hexagonal Zr4GaSiC2 (P-6m2)
functional: HSE06
elastic constant C33: 267.7 GPa
elastic constant C44: 109.4 GPa
Poisson's ratio (Hill average): 0.219
longitudinal speed of sound in a polycrystal: 6.844 km/s
transverse speed of sound in a polycrystal: 4.106 km/s
elastic Debye temperature: 531.8 K

monoclinic C2H3AgClN (P2_1/m), at 3 gigapascals
functional: HSE06+D3(BJ)
volume: 11.6 Å³ per atom

tetragonal Cs2Na2OI2 (I4/mmm)
functional: PBEsol
static permittivity: 10.1

tetragonal K2CdSnS4 (I-42m), at 3 gigapascals
functional: DSH
calculated band gap: 4.07 eV
measured: K2CdSnS4 (monoclinic) at ambient pressure: band gap 2.2 eV

orthorhombic Sc2ZrSe4 (Cmmm)
functional: PET-OMat-S (machine-learned potential)
volume: 22.7 Å³ per atom

monoclinic Mo2W2Se7S (Cm), uniaxial strain ∥ [001]: -1.5%, transverse dimensions constant
functional: PET-MAD-S 1.6+D3(BJ) (machine-learned potential)
energy relative to the unstrained cell: 2.588 meV/atom
uniaxial stress, positive in tension: -2.767 GPa

tetragonal PtNi2Al3 (P4/mmm)
functional: vdW-DF
energy of formation: -0.71 eV per atom

rhombohedral Al4P2AsSb (R3m)
functional: r2SCAN
volume: 23.2 Å³ per atom